DFT results

With DD-RSH-CAM, we obtain for the silver interstitial (Ag$_{\mathrm{i}}$) in beta-MoSi$_2$ (P6$_2$22) a distance from the Ag atom to its nearest neighbour, Si (charge +1) of 2.19 Å and a distance from the Ag atom to its nearest neighbour, Si (charge -1) of 2.22 Å.